DFT results

Compound; Space group; Case; Method; Remark; Result
WAl5; P6322; interstitial Al (Al_i); RPBE + transition-state theory with r²SCAN vibrations; the same calculation in r2SCAN missed its lab check on diffusion in compounds; log10 of the defect diffusion coefficient along the c axis in cm²/s at 300 °C -3.3
Ir; Fm-3m; Ca on Ir's site at the intrinsic stacking fault on (111); RPBE on r²SCAN geometries; not checked against measurements; ΔE_seg (site adjacent to the fault plane, nearest position, negative = segregation favored) -0.383 eV
GaAs (F-43m) with Be on 6.25% of the Ga sites (1.4×10²¹ cm⁻³); -; periodic array of neutral dopants, at the undoped r2SCAN lattice, no spin-orbit coupling; TASK on r²SCAN geometries; not checked against measurements; "rigid-band Fermi energy measured downward from the valence band edge of the dopant-free host at matched hole density 0.364 eV; rigid-band density of states at the Fermi level of the undoped host at the same hole concentration 6.1e+21 per eV per cm³"
the reaction SiIN(C(CH3)(NCH(CH3)2))(CH(CH3)2)* → iPr-amd* + SiI* on Si-terminated NiSi2(111); -; iPr-amd: N,N'-diisopropylacetamidinate; RPBE//rev-vdW-DF2; "the surface itself rearranges; a lower path, on which other bonds change too, may exist"; activation energy from the adsorbed reactant 0.93 eV
reaction Ru(cymene)(chd)* → Ru(chd)* + cymene* on Ru(0001) precovered with 10.1 H per nm²; -; 1.59 nm² cell, chd: 1,3-cyclohexadiene, cymene: p-cymene; harmonic transition-state theory on RPBE//rev-vdW-DF2; "the search may have missed a lower arrangement of the layer; the path may rise further; only an estimate, as no saddle converged; may be too fast, as any rise to the separated fragments isn't counted; the reactant is unbound in this method, so this means little"; "log10(kf/s⁻¹) at 200 °C 3.1; log10(kf/s⁻¹) at 300 °C 4.8; log10(kf/s⁻¹) at 400 °C 6.0"
initially bare wurtzite ZnO(10-10), after replacing 1.5 O per nm² by 2 Br each; -; reaction O(surface) + 2 HBr(g) → 2 Br(surface) + H2O(g), 1.34 nm² cell; rev-vdW-DF2//r²SCAN+rVV10; not checked against measurements; "average reaction energy from zero to this coverage -2.51 eV; avg. reaction energy, initial coverage 0.7 nm⁻², final coverage as stated -2.53 eV"
amorphous phase of InGaZnO4 (3 K/ps quench); -; "Ga atom (bonded to 4 O; 3.78 Å from the defect) at interstitial H (charge -1; as H on metal; nearest metals Zn at 1.6 Å, In at 1.8 Å, In at 3.4 Å, In at 3.4 Å and Zn at 3.4 Å)"; r²SCAN; "not checked against measurements; a learned potential made the glass; usually not the lowest form at this charge; includes a lasting rearrangement of the glass; without the cell's charged background, about 0.2 eV higher per unit of positive charge; with the core hole its sign may differ"; "initial-state gallium 1s core-electron binding energy minus its mean value in the film without defects -0.70 eV; Ga 1s BE shift (initial state only, same atom, defective minus pristine) -0.67 eV"
amorphous GaZnO_x (Ga/Zn = 1/2); -; "O atom (bonded to 2 Ga and 1 Zn; 2.55 Å from the defect) at interstitial H (charge -1; as H on metal; nearest metals Ga at 1.6 Å, Zn at 1.8 Å, Zn at 2.8 Å, Ga at 2.9 Å and Ga at 2.9 Å)"; r²SCAN; "such values missed their lab check; a learned potential made the glass; usually not the lowest form at this charge"; "C_Q(¹⁷O) -4.95 MHz; electric-field-gradient (EFG) asymmetry η 0.80"